DFT results

With r²SCAN+rVV10, we obtain for K3AcNp2S6 in C2/m a magnetization M of 0.67 μB/atom. With DFT (r2SCAN), we obtain for VRhIr in Cmcm a magnetization M of 0.00 μB/atom. With DFT (r2SCAN), we obtain for La3Co4Ga4 in I-43m a magnetization M of 0.00 μB/atom. With DFT (r2SCAN), we obtain for CeFe3B2 in Cmmm a magnetization M of 0.45 μB/atom. Calculations on CuSb6O8(SO4)2 in P-1 with r²SCAN+rVV10 yield a magnetization M of 0.00 μB/atom. Calculations on TaFe2Ru in P4mm with DFT (r2SCAN) yield a magnetization M of 1.24 μB/atom. With DFT (r2SCAN), we obtain for Ba2Sr3Ca7 in P2/m a magnetization M of 0.05 μB/atom. With DFT (r2SCAN), we obtain for Fe15Si in Pm-3m a magnetization M of 2.42 μB/atom. With r²SCAN+U, we obtain for PbFePuO5 in C2/c a magnetization M of 0.00 μB/atom. Calculations on Sr6Y3Cu8FeO22 in P2/m with r²SCAN+U yield a magnetization M of 0.00 μB/atom. Calculations on RbCu2UBr8 in P-1 with r²SCAN+U yield a magnetization M of 0.08 μB/atom. Calculations on Zr3Fe8Ga in P3m1 with DFT (r2SCAN) yield a magnetization M of 1.27 μB/atom. With DFT (r2SCAN), we obtain for Rb2InAt6O18 in R-3 a magnetization M of 0.04 μB/atom. Calculations on Sr2MnTiO5 in Ima2 with r²SCAN+U yield a magnetization M of 0.00 μB/atom. Calculations on Rb2NaZrCl6 in Fm-3m with r²SCAN+rVV10 yield a magnetization M of 0.10 μB/atom. With r²SCAN+U, we obtain for U3O8 in Cmcm a magnetization M of 0.00 μB/atom.